Within ωB97X-D3(BJ), the gas-phase reaction HN(CH3)2 + SiF(OSiH3)3 → HF + Si(OSiH3)3(N(CH3)2) (second reactant: a molecular model of a fluoride; surface modeled: silica) is found to have a distance between the newly bonded H and F atoms in the first product of 0.93 Å, a Mayer bond order of the new H-F bond in the first product of 0.97, a Si–N internuclear separation for the new bond in the second-listed product of 1.69 Å, a Mayer bond index for the Si-N bond formed in the second product of 1.21 and a Hirshfeld net atomic charge on the silicon atom at the site of reaction in the second product of 0.57 e.

the reaction 1/2 [RhCl(PF3)2]2(g) + 1/2 HCHO(g) → Rh(s) + 2 PF3(g) + 1/2 CO(g) + HCl(g) was studied in CCSD(T) with measured sublimation enthalpies, where its ΔH(298 K) of reaction equals 0.92 eV.

Within RPBE + Boltzmann transport, Cu<sub>3</sub>Sn (P6<sub>3</sub>/mmc) (remark: the same calculation in r2SCAN missed its lab check) is found to have a phonon-limited electrical resistivity along a at 673 K of 20.8 micro-ohm cm, a ρ<sub>c</sub>(673 K), phonon-limited of 17.8 micro-ohm cm and a direction-averaged phonon-limited resistivity at 673 K of 19.7 micro-ohm cm.

Within optB88-vdW on rev-vdW-DF2 geometries, an ordered monolayer of the thiol C11H25NS (R-SH → RS* + ½ H2, R = 11-aminoundecyl) on bare Ru(0001) (3.97 molecules per nm², 1 per cell) (remark: this kind of calculation missed its lab check; such changes were mostly too negative; noisy by about 0.05 eV) is found to have a work function shift relative to the uncoated surface of -3.11 eV.

A Si vacancy defect in zinc-blende Si<sub>0.5</sub>Ge<sub>0.5</sub> (an ordered alloy, charge -3, spin 1/2, about C2v symmetry, nucleus: Ge with 3 Si at 2.43 to 2.47 Å, with the most spin, mean of 2 alike) was studied in PBEsol on HSE06 geometries (remark: the isotropic part lacks core polarization), where its a<sub>iso</sub>(⁷³Ge) equals -147 MHz and its ⁷³Ge anisotropic hf coupling A<sub>aniso</sub> (A∥ = A<sub>iso</sub> + 2A_aniso) equals -5.07 MHz.

Within CCSD(T)//ωB97X-D3(BJ), the gas-phase dissociative electron attachment e⁻ + POF2 → POF⁻ + F (remark: not checked against measurements) is found to have a thermodynamic threshold energy at 0 K of 2.48 eV.

Within PBE0-D3(BJ) on r2SCAN+rVV10 geometries, the reaction Si-CH3 + H2S → Si-SH + CH4 of one molecule with one Si-CH3 bond in hydrogenated amorphous silicon carbon nitride (SiCN:H) with 39 at.% H (model composition Si<sub>36</sub>N<sub>22</sub>C<sub>28</sub>H<sub>54</sub>) (lowest found in a search over such bonds) (remark: barely checked against measurements; the glass is a bond-switching model; probably about 0.2 eV too low, to judge by coupled cluster on molecules; a higher saddle may lie on the way) is found to have an E(TS) − E(free molecule) − E(empty glass) of 1.32 eV.

MnP-type IrSi (Pnma) (r2SCAN structure, axes b < a < c) was studied in HSE (remark: the lattice has imaginary phonons at 295 K in one or more functionals), where its ballistic-limit conductance per cross-sectional area, current crossing the (001) plane equals 0.297 ×10¹⁵ S/m², its ballistic-limit conductance per cross-sectional area, current crossing the (100) plane equals 0.163 ×10¹⁵ S/m², its ballistic-limit conductance per cross-sectional area, current crossing the (010) plane equals 0.673 ×10¹⁵ S/m², its ballistic-limit conductance per cross-sectional area, current crossing the (110) plane equals 0.586 ×10¹⁵ S/m², its ballistic-limit conductance per cross-sectional area, current crossing the (101) plane equals 0.221 ×10¹⁵ S/m² and its ballistic-limit conductance per cross-sectional area, current crossing the (011) plane equals 0.622 ×10¹⁵ S/m².

Within ωB97M-V/C-PCM//B3LYP-D4, aqueous-phase F⁻-induced Si–O cleavage of the borosilicate glass model Si(OH)<sub>3</sub>–OB(OH)<sub>2</sub> (3 further explicit waters, etchant at 1 mol/L, associative path) (remark: this method missed its lab check) is found to have a ΔG(separated reactants → reactant complex) at 25 °C of -1.5 kJ/mol, a free energy of the Si–F bond-forming transition state TS1 relative to the isolated reactants at 25 °C of 25.5 kJ/mol, a Gibbs energy of the addition intermediate at 25 °C measured from the isolated reactants of -1.1 kJ/mol, a G<sub>rel</sub>(TS2) at 25 °C (Si–O bond rupture, isolated reactants = 0) of 39.7 kJ/mol and a Gibbs free energy of the product complex relative to the separated reactants at 25 °C of 9.5 kJ/mol.

a free-standing HfO<sub>2</sub> slab (parent phase: polar orthorhombic Pca21, orientation: (111), cation layers: 5) (polar axis c, with 1 × (3 O replaced by 2 N) on each face per 45 Å² cell) was studied in r2SCAN+rVV10 (remark: not checked against measurements; includes the effect of the field from its faces' net charge), where its surface excess energy per unit area, averaged over the top and bottom surfaces and referenced to the crystal and free NH<sub>3</sub> and H<sub>2</sub>O at 0 K equals 3.721 J m⁻², its ΔE vs. bulk m-phase (P21/c) and free NH<sub>3</sub> and H<sub>2</sub>O at 0 K equals 1088.1 meV per cation and its E<sub>sub</sub> per 2 N replacing 3 O (bare film reference, NH<sub>3</sub> source, H<sub>2</sub>O by-product, negative if favorable) equals 5.490 eV.

aqueous [WOF4(OH)]⁻ (octahedral, singlet) was studied in B3LYP-D4/C-PCM with no outer waters, where its length of the O–H bond to the most positive H atom equals 0.973 Å, its vibrational zero-point energy equals 64.3 kJ/mol and its coordination number of W equals 6.

Within r2SCAN + Kubo-Greenwood on PBEsol geometries, randomly distributed Pt vacancies in PtSi (Pnma) (12.0 per 100 lattice sites, or 24% of the Pt sites, atoms at rest, averaged over directions) (remark: not checked against measurements; the perfect host distorts too; part may come from the host's own distortion; a cell changed shape, which a film might not allow) is found to have an electrical resistivity in the T → 0 limit of 206 micro-ohm cm and a specific residual resistivity of the defects ρ<sub>0</sub>/c of 17 μΩ cm per % of sites.